[PBEsol] Cs3RbNi2Bi4 (Amm2): energy of mixing from Cs2NiBi2 and Rb2NiBi2 in the Cmcm structure = -3.185 meV/atom